Computed values

gallium zinc oxide (amorphous, 2 Ga per 1 Zn), Ga atom (neighbours O at 1.89, 1.90, 1.92 and 2.31 Å; nearest metal Ga at 2.70 Å; 2.25 Å from the defect) with the most spin in its sphere at an O vacancy holding one H (charge 0; as H on metal; the missing O was bonded to 2 Ga and 1 Zn; nearest metals Zn at 1.7 Å, Ga at 1.8 Å, Ga at 2.2 Å, Zn at 3.8 Å and Zn at 3.8 Å) | r2SCAN (remark: not checked against measurements; a learned potential made the glass; the structure isn't a minimum in HSE06; it may ionize in a larger cell; this method's Ga and In couplings were 30 to 70% too small in two measured radicals; the isotropic part lacks core polarization; this form is never the stable one in HSE06) | isotropic hyperfine parameter for ⁶⁹Ga: 3169 MHz | principal ⁶⁹Ga hyperfine coupling constant of smallest magnitude: 3105 MHz | ⁶⁹Ga hyperfine coupling Ayy (intermediate-magnitude principal value): 3107 MHz | ⁶⁹Ga hyperfine tensor eigenvalue of greatest magnitude: 3294 MHz